{"compound": "substitutional C on an O site near the amorphous HfO2/amorphous InGaZn4O7 interface", "system": "6.2 Å into the amorphous InGaZn4O7 from interface 1", "method": "HISS", "remark": "one site in one model; one charge is only metastable; includes a wider rearrangement of the stack; an unsure charge correction; the same calculation in HSE06 missed its lab check", "E(+6/+5) − EV, with EV of amorphous InGaZn4O7 [eV]": 5.45}
{"compound": "substitutional N on an O site near the amorphous Al2O3/amorphous InGaZn4O7 interface", "system": "2.2 Å into the amorphous InGaZn4O7 from interface 1", "method": "r2SCAN meta-GGA", "remark": "one site in one model; the glass itself may hold the carrier; includes a wider rearrangement of the stack; the same calculation in HSE06 missed its lab check", "E(+5/+4) − EV, with EV of amorphous InGaZn4O7 [eV]": 0.26, "E(+4/0) − EV, with EV of amorphous InGaZn4O7 [eV]": 0.40}